Calculated properties

1. ordered In₀.₂₅Ga₀.₂₅Al₀.₅P [Cm]: GFN1-xTB (tight binding) E_rel (reference: Pm ordering, 62% unlike pairs) -0.992 meV per atom